| Crystal | Case | Method | Remark | Ea(molecular desorption, 250 °C) in the Arrhenius rate law [eV] | log10 of the pre-exponential factor for molecular desorption in s⁻¹ at 250 °C | 150 °C rate constant for desorption as the intact molecule, as log10(k/s⁻¹) | 250 °C rate constant for desorption as the intact molecule, as log10(k/s⁻¹) | 350 °C rate constant for desorption as the intact molecule, as log10(k/s⁻¹) | 450 °C rate constant for desorption as the intact molecule, as log10(k/s⁻¹) |
|---|---|---|---|---|---|---|---|---|---|
| methylated amorphous SiO2 (a model of SiOCH), with 2.8 Si-CH3 and 1.4 OH per nm² | dicarbonyl(cyclopentadienyl)cobalt adsorbed, 1.45 nm² cell | transition-state theory on r2SCAN+rVV10 | not checked against measurements; one patch of a glass that a learned potential made; the slab may have a lower form | 0.63 | 17.6 | 10.1 | 11.5 | 12.5 | 13.1 |